Simulation summary

the Pd2P2O7 (0 0 1) surface in C2/c was studied in r2SCAN, where its surface energy γ equals 0.69 J m-2. Within r2SCAN+rVV10, Ba4Sb4S11 in Pnnm is found to have a V/N of 27.0 A^3/atom. SnPdF6 in R-3 was studied in r2SCAN+rVV10, where its theoretical E_gap equals 2.45 eV. Within r2SCAN, MgZn2-type Re2Y is found to have a shear modulus of 53 GPa and an elastic modulus (E) of 147 GPa. Within r2SCAN, Ti4YN5 in I4/m is found to have a V/N of 10.5 A^3/atom. δ3-MoN was studied in r2SCAN, where its net spin moment equals 0.00 μ_B/atom. the Al5V (11-22) surface in P6322 was studied in r2SCAN, where its electron work function equals 4.23 eV. the RhOsSc2 (1 1 0) surface in Fm-3m was studied in r2SCAN+rVV10, where its electron work function equals 4.24 eV. Within r2SCAN+rVV10, La5Sb4S in R-3m is found to have an enthalpy of formation of -1.69 eV atom⁻¹. BaAl5 in P6/mmm was studied in r2SCAN, where its V/N equals 21.8 A^3/atom. AlPd2 in Cmmm was studied in r2SCAN, where its crystal density equals 9.20 g/cm³, its energy relative to competing phases equals 99 meV per atom, its E_coh equals 4.66 eV atom⁻¹ and its DOS at the Fermi level equals 0.26 per eV per atom. In experiments on AlPd2 (Pnma), the density is 9.339 g/cm³ (X-ray). Within r2SCAN, the Fe2GeO5 (1 0 1) surface in P-1 is found to have a surface energy γ of 1.00 J m-2.